Calculated properties

Cu$_{4}$O [No. 12]
functional: DFT-r2SCAN
highest magnetic moment on any atom: 0.57 Bohr magnetons
saturation magnetisation μ_0M_s: 0.00 T
magnitude of the spin polarisation P at the Fermi energy: 0.00 %
energy of the lowest non-ferromagnetic order relative to the ferromagnetic state: -39 meV per magnetic atom

NbSbO$_{5}$ [No. 2], treated as non-magnetic
functional: r²SCAN+rVV10
cell volume per atom: 11.7 Å³ per atom

TaCo$_{4}$Ge$_{4}$ [No. 11]
functional: DFT-r2SCAN
cell volume per atom: 13.4 Å³ per atom

AgSiTe2 [P21/c]
functional: r²SCAN+rVV10
volumetric mass density: 5.50 g/cm^3
energy relative to the most stable decomposition products: 7 meV per atom
E$_{coh}$ per atom: 3.33 eV/atom

Ti5BAs3 [P63/mcm]
functional: revTPSS
incompressibility: 159 GPa

RuIrTaSe$_{6}$ [No. 2]
functional: r²SCAN+rVV10
magnetic moment per atom: 0.00 Bohr magnetons per atom

TiTaC$_{2}$ [No. 166]
functional: DFT-r2SCAN
computed band gap: 0.00 eV

Sr$_{4}$Ni$_{2}$O$_{7}$ [No. 12]
functional: r²SCAN+U
shear modulus: 60 GPa
elastic modulus: 153 GPa

BaSrZrO$_{4}$ [No. 14]
functional: DFT-r2SCAN
E$_{f}$: -3.39 eV/atom

AuGe$_{2}$BO$_{6}$ [No. 1], treated as non-magnetic
functional: DFT-r2SCAN
cell volume per atom: 15.1 Å³ per atom

HfSnN$_{2}$ [No. 160]
functional: r²SCAN+rVV10
magnetic moment per atom: 0.00 Bohr magnetons per atom

AuGaHfO3 [Pbca]
functional: DFT-r2SCAN
cell volume per atom: 12.7 Å³ per atom